Computed values

Task: estimate the r2SCAN result for a vacancy on the O sublattice paired with substitutional Si on the Hf site in monoclinic HfO2 (3-fold Hf-coordinated O site, mean distance 2.08 Å, total magnetic moment 1 μB for q = +1 and 0 μB for q = 0, metastable configuration for q = 0) (remark: one charge is never the lowest (negative U); such barriers missed their lab check, and real ones can be far lower).
Answer: E_b,n (classical, CC diagram, q = +1 before capture) 0.02 eV and Marcus electron-capture barrier, q = +1 0.06 eV

Q: What does ωB97M-V/SMD//B3LYP-D4 give for the aqueous cleavage of the Si-N bond of SiF3-NHSi(CH3)3 (a cluster model of SiCN) by water (helped by H3PO4) (3 further explicit waters, etchant at 1 mol/L, associative path) (remark: this method missed its lab check)?
A: The Gibbs free energy of the reactant complex relative to the separated reactants at 25 °C is 27.3 kJ mol⁻¹, the Gibbs free energy of the first transition state (Si-O bond formation) relative to the separated reactants at 25 °C is 33.8 kJ mol⁻¹, the ΔG of the first intermediate (adduct) vs. separated reactants at 25 °C is 23.1 kJ mol⁻¹, the Gibbs free energy change from the isolated reactants to the second transition state (hydrogen transfer) at 25 °C is 25.3 kJ mol⁻¹, the relative Gibbs energy of the adduct INT2 (25 °C, separated reactants as zero) is -20.1 kJ mol⁻¹ and the Gibbs free energy of TS3 (Si-O bond formation) relative to the separated reactants at 25 °C is -2.5 kJ mol⁻¹.

Q: What does optB88-vdW//rev-vdW-DF2 give for the reaction BF3* → BF2* + F* on Rh(100) (remark: not checked against measurements)?
A: The reaction energy for separately adsorbed reactants and products is 0.56 eV.

Task: estimate the PBE0-D3(BJ)//ωB97X-D3(BJ) result for the gas-phase abstraction SiH3N(CH3)2 + F → SiH3N(CH2)(CH3) + HF.
Answer: ΔH_rxn at 298 K -180.0 kJ mol⁻¹

Task: estimate the HISS result for substitutional Bi on the Y site in cubic Y2O3 (Ia-3, No. 206) (on Y bonded to 6 O at 2.28 Å on average, magnetization 1 μB per cell at charge -3 and 0 μB per cell at charge -4) (remark: one charge is never the lowest (negative U); it has rearranged away from the named sites; the same atoms are lower as another defect; such barriers missed their lab check, and real ones can be far lower).
Answer: E_b,n (classical, CC diagram, q = -3 before capture) 0.07 eV and Marcus electron-capture barrier, q = -3 0.07 eV

Q: What does r2SCAN-D4//ωB97X-D3(BJ) give for the gas-phase dissociative electron attachment e⁻ + MoO2Cl2(thf) → MoO2Cl(thf) + Cl⁻ (thf: tetrahydrofuran) (remark: not checked against measurements)?
A: The thermochemical onset at 0 K is 0.05 eV.

Task: estimate the finite-field PBEsol result for those unreacted O-H bonds that were held in place (4 per cell) around the step Si-O-H* + HfCl4 → Si-O-HfCl3* + HCl (earlier: SiCl4 binds at O-H and loses Cl as HCl, then H2O replaces the grafted group's Cl with OH, releasing HCl (three times)) on α-cristobalite SiO2(101) with 4.9 single silanols per nm² (1.6 nm² cell) (remark: not checked against measurements; each bond is taken as a local mode).
Answer: total IR intensity of their stretching modes before the reaction step (electric field normal to the surface) 35 km/mol

Task: estimate the DD-r2SCAN result for a vacancy on the Ti sublattice in tetragonal TiSrO3 (I4/mcm, No. 140) (total magnetic moment 1 μB for q = -1 and 0 μB for q = -2, metastable configuration at q = -1) (remark: one charge is never the lowest (negative U); depends on the cell's size; may include a distortion of the host itself; such barriers missed their lab check, and real ones can be far lower).
Answer: E_b,n (classical, CC diagram, q = -1 before capture) 0.27 eV